Computed values

- Ni4SnBiSb2 (Pmm2), superlattice, 1/1 stacking: DFT-r2SCAN average DOS within approximately ±0.4 eV of the Fermi level 0.515 states/eV per atom
- Ti2Ta2GeSi (P4mm): DFT-HSE06 (remark: doubtful: it includes the strain energy of another functional's geometry) formation enthalpy -0.57 eV/atom
- TaNbMo2C2 (P3m1): DFT-PBEsol formation enthalpy -0.41 eV/atom
- zeta′-Au5Sn: DFT-r2SCAN average DOS within approximately ±0.4 eV of the Fermi level 0.274 states/eV per atom
- CaMgPN3 (Cm), superlattice, 1/1 stacking: DFT-r2SCAN formation enthalpy -1.15 eV/atom
- La4Se3S3 (P-1), 2 + 2 superlattice: TPSSh calculated VBM–CBM gap 1.28 eV
- Al2SbAs (Cmmm), superlattice, 3/3 stacking: sX-LDA median optical transition energy 4.269 eV
- KBrF (I4/mmm): DFT-r2SCAN volume 23.8 A^3/atom
- NbRuO4 (Cmmm), 1 + 1 superlattice: DFT-PBEsol average DOS within approximately ±0.4 eV of the Fermi level 0.698 states/eV per atom
- RbKO2 (Aem2), superlattice, 1/1 stacking: DFT-r2SCAN volume 20.5 A^3/atom
- RuPtCuAl3 (Cmmm), superlattice, 1/1 stacking: DFT-r2SCAN formation enthalpy -0.73 eV/atom
- GeSeS (Pmmn), superlattice, 4/4 stacking: DFT-r2SCAN (remark: doubtful) directional harmonic mean hole mass ⟨1/mh*⟩⁻¹ 0.768 m0